Calculated properties

With DFT (PBEsol), we obtain for monoclinic Ag<sub>2</sub>Al<sub>9</sub>Cu<sub>4</sub> in C2/m (+0.75% uniaxial deformation along [010]) a D(E) averaged from about 0.4 eV below to about 0.4 eV above E<sub>F</sub> of 0.325 states/eV per atom, a strain energy of 0.332 meV atom⁻¹ and a uniaxial tensile stress (negative in compression) of 0.913 GPa. With DFT (r2SCAN), we obtain for orthorhombic C<sub>2</sub>HfSiZr<sub>3</sub> in Cmcm a D(E) averaged from about 0.4 eV below to about 0.4 eV above E<sub>F</sub> of 0.430 states/eV per atom. Calculations on Y2Zn17 in R-3m (+2.4% biaxial strain in the (0001) plane) with DFT-LDA yield a D(E) averaged from about 0.4 eV below to about 0.4 eV above E<sub>F</sub> of 0.263 states/eV per atom, a strain energy of 13.50 meV atom⁻¹ and a mean in-plane stress σ<sub>∥</sub> (positive = tensile) of 6.172 GPa. Calculations on trigonal Au<sub>2</sub>In<sub>3</sub>Ni<sub>6</sub>Pd in P3m1 with DFT (r2SCAN) yield a D(E) averaged from about 0.4 eV below to about 0.4 eV above E<sub>F</sub> of 0.791 states/eV per atom. Calculations on trigonal AgBPt in P-3m1 (-1% uniaxial deformation along [11-20]) with DFT-LDA (remark: doubtful: the cells may differ in a second way, such as a distortion that only some of them made, so their differences needn't come from the stated change) yield a D(E) averaged from about 0.4 eV below to about 0.4 eV above E<sub>F</sub> of 0.344 states/eV per atom. With DFT-LDA, we obtain for tetragonal CuPt<sub>6</sub>Sb in P4/mmm (33% unlike-species pairs, P4/mmm ordering) a D(E) averaged from about 0.4 eV below to about 0.4 eV above E<sub>F</sub> of 0.754 states/eV per atom. Calculations on Nb3Mn5Co3Al in P3m1 with vdW-DF-cx yield a D(E) averaged from about 0.4 eV below to about 0.4 eV above E<sub>F</sub> of 1.212 states/eV per atom. With vdW-DF-cx, we obtain for orthorhombic BaO<sub>4</sub>Tl<sub>2</sub> in Cmcm (+1.5% uniaxial deformation along [001]) a D(E) averaged from about 0.4 eV below to about 0.4 eV above E<sub>F</sub> of 0.334 states/eV per atom.